First-principles data

Q: What does r2SCAN+rVV10 give for SiMe3(NMe2) adsorbed on bare amorphous HfO2 (coverage 0.84 per nm², intact) (remark: one small patch, and a learned potential made the glass)?
A: The shortest N-Hf bond length between adsorbate and surface is 2.37 angstrom, the largest change in Si-N bond length on adsorption is 0.108 angstrom, the largest change in C-N bond length on adsorption is 0.044 angstrom and the largest change in Si-C bond length on adsorption is -0.016 angstrom.